According to HSE06 ΔSCF on r²SCAN+rVV10 geometries, an N atom (in C4H12HfN2; bonded to 2 C and Hf, and to Hf of the surface) of the adsorbed product of the step Hf(NMe2)3* → Hf(NMe2)2* + NMe2* (earlier: Hf(NMe2)4 dissociates at its bond to NMe2) on bare monoclinic HfO2(-111) (coverage 0.76 per nm²) (remark: its lab check passed, but had no case like this; the product may have lower forms) has a N 1s binding energy (referenced to the vacuum level of the adsorbate-free surface, calibrated to one measured line) of 403.30 eV.
At the B2GP-PLYP-D3(BJ)//ωB97X-D3(BJ) level, the gas-phase dissociation Ni(CO)2(NCMe) → Ni(CO)2 + MeCN (NCMe: acetonitrile) (remark: not checked against measurements) shows a bond cleavage energy at 0 K of 1.14 eV.
At the rev-vdW-DF2 level, Cu(hfac)(cod)* → Cu(cyclo[CCH2CH2CHCHCH2CH2CH])(hfac)* + H* on Al-terminated θ-CuAl2(001) at 3.8 CH3 per nm² precoverage (1.83 nm² cell, cod: 1,5-cyclooctadiene, hfac: hexafluoroacetylacetonate) (remark: this method missed its lab check on clean surfaces' barriers; the surface itself rearranges; the search may have missed a lower arrangement of the layer; the barrier may be too low, as DFT didn't follow the whole path) shows an ETS − E(gas-phase reactant) of -2.03 eV.
According to r²SCAN+rVV10//rev-vdW-DF2, the reaction cyclo[C(CH3)CH2CH2CHCH]* → MeCpH* + H* on Hf/N-terminated HfN(100) (MeCpH: 1-methylcyclopentadiene) (remark: not checked against measurements) has a reaction energy E_rxn, non-interacting separate adsorbates of -0.22 eV.